DFT results

r²SCAN predicts that MnVO3 [R3c] (remark: doubtful: the gap is so narrow that the bands may be crossed or inverted) has a calculated electronic band gap of 0.06 eV.
GGA-PBEsol predicts that a (1 1 0) slab of ScTaGa2As2 [F222] (4.4 Å thin film) has a specific surface energy of 0.96 J/m².